mBJ run on gallium aluminum arsenide Ga2AlAs3 (Cm) finished: hole mass (harmonic mean over directions) = 0.218 m_e
r2SCAN+D4 run on Mg3Bi2S2Cl8 (C2/m) finished: hole mass (harmonic mean over directions) = 2.541 m_e
DFT (r2SCAN) run on lead tin mercury selenide PbSnHgSe3 (P21/m) finished: hole mass (harmonic mean over directions) = 0.409 m_e
GAM run on magnesium hafnium lead oxide MgHfPb2O6 (F-43m) (remark: doubtful) finished: hole mass (harmonic mean over directions) = 1.791 m_e
DFT (r2SCAN) run on Cd5ZnSSe5 (P3m1) finished: hole mass (harmonic mean over directions) = 0.297 m_e
DFT (LDA) run on PtSn3S6Se2 (C2) finished: hole mass (harmonic mean over directions) = 0.921 m_e
DFT (r2SCAN) run on Y2SeO6 (I-42m), on the lattice of Y2SO6 (remark: doubtful: two programs disagree under PBEsol) finished: hole mass (harmonic mean over directions) = 1.831 m_e
TASK run on LaY3Ge2Mo2O16 (C2), +3% (010) biaxial strain (remark: doubtful) finished: hole mass (harmonic mean over directions) = 5.387 m_e
vdW-DF-cx run on thallium gallium fluoride TlGaF6 (R-3) (remark: doubtful) finished: hole mass (harmonic mean over directions) = 3.323 m_e
LAK run on magnesium tin oxide Mg6SnO8 (Fm-3m), +1.5% (001) biaxial strain (remark: doubtful) finished: hole mass (harmonic mean over directions) = 1.566 m_e
DFT (LDA) run on magnesium zinc oxide Mg2ZnO3 (I4/mmm), +1% (100) biaxial strain (remark: doubtful) finished: hole mass (harmonic mean over directions) = 0.808 m_e
TASK run on CAuClSe (Cmcm) finished: hole mass (harmonic mean over directions) = 1.301 m_e
rVV10 run on C14H18Au2Cl4N2 (C2/m), +1.5% (001) biaxial strain finished: hole mass (harmonic mean over directions) = 1.423 m_e, energy relative to the unstrained cell = 0.466 meV/atom, mean in-plane stress, positive in tension = 0.439 GPa
LAK run on SnPtS4 (P-4m2) (remark: doubtful) finished: hole mass (harmonic mean over directions) = 1.062 m_e
DFT (PBEsol) run on magnesium cadmium telluride MgCdTe2 (Amm2) finished: hole mass (harmonic mean over directions) = 0.348 m_e, shear modulus (Hill average) = 9.13 GPa, Young's modulus (Hill average) = 23.86 GPa, Poisson's ratio (Hill average) = 0.307, longitudinal speed of sound in a polycrystal = 2.606 km/s
GLLB-SC run on rock-salt CaO (Fm-3m), -3.6% biaxial strain in the (110) plane, other dimensions held finished: hole mass (harmonic mean over directions) = 1.080 m_e
DFT (LDA) run on CaMg2BN3 (I4/mmm) finished: hole mass (harmonic mean over directions) = 0.892 m_e
DFT (r2SCAN) run on calcium tin zinc oxide CaSnZn2O4 (Pmm2) (remark: doubtful) finished: hole mass (harmonic mean over directions) = 3.146 m_e
DFT (PBEsol) run on BaTeH6 (C2) finished: hole mass (harmonic mean over directions) = 0.969 m_e, shear modulus (Hill average) = 10.00 GPa, Young's modulus (Hill average) = 26.13 GPa, Poisson's ratio (Hill average) = 0.307, longitudinal speed of sound in a polycrystal = 2.914 km/s
MVS run on 2H-YCuO2 (P63/mmc), -1.2% biaxial strain in the (10-10) plane (remark: doubtful) finished: hole mass (harmonic mean over directions) = 1.781 m_e
mBJ run on hexagonal diamond Si, +0.75% [11-20]/[0001] shear strain finished: hole mass (harmonic mean over directions) = 0.306 m_e; vs experiment: unstrained Si (phase not stated): hole mass 0.16 m_e (lowest hole mass)
PBEsol+D3(BJ)+SOC run on C3H12BN (R3m), at a pressure of 3 GPa finished: hole mass (harmonic mean over directions) = 2.270 m_e
rVV10 run on SrPbCl6 (R-3m) (remark: doubtful) finished: hole mass (harmonic mean over directions) = 0.823 m_e
DFT (r2SCAN) run on Cs3H2F (Cmmm) finished: hole mass (harmonic mean over directions) = 0.675 m_e, energy relative to the I4/mmm order = 0.509 meV/atom